Calculated properties

| Crystal | Space group | Case | Method | Remark | Result |
|---|---|---|---|---|---|
| Cu₄Ag₂Ni(11-20) | R3m, #160 | d_slab = 6.6 Å | WC | - | workfunction 4.25 eV |
| ordered In₀.₇₅Al₀.₂₅As₀.₂₅Sb₀.₇₅ | C2, #5 | neutral Alᵢ defect, pure-element reservoirs, 48-atom supercell | optB86b-vdW | doubtful: it includes the strain energy of another functional's geometry | formation enthalpy 1.66 eV |
| CdO | Fm-3m | W substituting for Cd, 1 in 16 | GGA-PBEsol | - | DOS within ~0.4 eV of E_F 0.190 states/eV per atom |
| Sr2PbF6 | Immm | - | PET-MAD-S 1.6 (machine-learned potential) | - | θ_D from elastic constants 313.6 K |